reaction Rh(CH2CHCHCH2)Cp(g) + 19 O3(g) → Rh(s) + 9 CO2(g) + 9/2 H2(g) + 19 O2(g) + H2O(g) / ωB97M-V with measured sublimation enthalpies (remark: this method missed its lab check) / reaction enthalpy at 298 K -77.21 eV
reaction 2 Al(CH3)3(g) + 5 MoO2I2(g) → Mo(s) + 4 MoOI2(g) + 2 AlI(g) + 6 CO(g) + 9 H2(g) / ωB97M(2) with measured sublimation enthalpies (remark: the same calculation in ωB97M-V missed its lab check) / reaction enthalpy at 298 K 15.40 eV